* clean NiAl(110), F atom (bonded to 2 Al of the surface) of reacted SF6 (split into F3S (on Ni) and 3 × F (on Al)), at a coverage of 1.08/nm²: RPBE ΔSCF on r2SCAN+rVV10 geometries (remark: not checked against measurements; other products may be lower) F 1s binding energy shift relative to F bonded to S in gas-phase SF6 (work function of the adsorbate-free surface added) -5.21 eV
* clean TiN(100), F atom (bonded to W; one of 2 alike) of intact adsorbed WF6, at a coverage of 0.86/nm²: r2SCAN ΔSCF on r2SCAN+rVV10 geometries (remark: not checked against measurements) F 1s binding energy shift relative to F bonded to W in gas-phase WF6 (work function of the adsorbate-free surface added) -7.08 eV, initial-state F 1s chemical shift referenced to W-bonded F in the free WF6 molecule, after adding the surface's pre-adsorption work function -4.43 eV, final-state term of ΔBE(F 1s) vs. F bonded to W in gas-phase WF6, after adding the work function Φ of the adsorbate-free surface -2.65 eV
* α-cristobalite SiO2(101) with 4.9 single silanols per nm², F atom (in a molecule with no bond to the surface; bonded to H; accepting 2 H bonds from O, donating an H bond to O) of intact adsorbed HF, coverage 0.61 per nm²: r2SCAN ΔSCF on r2SCAN+rVV10 geometries (remark: not checked against measurements) F 1s core-electron binding energy shift (ΔCEBE) relative to F bound to H in an isolated HF molecule -1.79 eV, F 1s CLS in the initial-state approximation, relative to F bonded to H in isolated HF molecules 0.17 eV, F 1s core-level shift minus its initial-state part, relative to F bonded to H in gas-phase HF -1.96 eV
* clean monoclinic HfO2(-111) slab, F atom (bonded to Mo; F-Mo 1.84 Å) of intact adsorbed MoF6, at a coverage of 0.76/nm²: HSE06 ΔSCF on r2SCAN+rVV10 geometries (remark: not checked against measurements; at best metastable, as a reacted form is lower; less sure, as electrons probably drifted into a level that the hole pulls down) F 1s core-electron binding energy shift (ΔCEBE) relative to F bound to Mo in an isolated MoF6 molecule -2.73 eV
* H–Si(111) (one Si–H bond per top-layer atom), F atom (bonded to Si of the surface; one of 2 alike) of reacted ClF3 (split into ClF (with no bond to the surface) and 2 × F (on Si)), at a coverage of 0.87/nm²: PBEsol ΔSCF on r2SCAN+rVV10 geometries (remark: not checked against measurements; other products may be lower) F 1s XPS chemical shift from gas-phase ClF3 (reference averaged over its chemically distinct F atoms bonded to Cl) -3.12 eV
* NH2/NH-terminated a-Si3N4 (4.3 NH2 nm⁻², 4.3 NH nm⁻²), F atom (bonded to Si; F-Si 1.60 Å; one of 3 alike) of intact adsorbed SiF4, at a coverage of 0.86/nm²: HSE06 ΔSCF on r2SCAN+rVV10 geometries (remark: not checked against measurements; one small patch, and a learned potential made the glass; the surface is metastable, as it has a lower form; at best metastable, as a reacted form is lower) F 1s core-electron binding energy shift (ΔCEBE) relative to F bound to Si in an isolated SiF4 molecule -4.10 eV
* Ir(111) (clean surface), F atom (bonded to Ti, and to Ir of the surface; one of 2 alike) of intact adsorbed TiF4, at a coverage of 0.98/nm²: RPBE ΔSCF on r2SCAN+rVV10 geometries (remark: not checked against measurements) F 1s binding energy shift relative to F bonded to Ti in gas-phase TiF4 (work function of the adsorbate-free surface added) -3.90 eV
* amorphous Al2O3 surface with OH at an areal density of 7.2 nm⁻², F atom (bonded to C, and to Al of the surface) of intact adsorbed CH3F, at a coverage of 0.90/nm²: PBEsol ΔSCF on r2SCAN+rVV10 geometries (remark: not checked against measurements; one small patch, and a learned potential made the glass; the surface is metastable, as it has a lower form) F 1s core-electron binding energy shift (ΔCEBE) relative to F bound to C in an isolated CH3F molecule 0.32 eV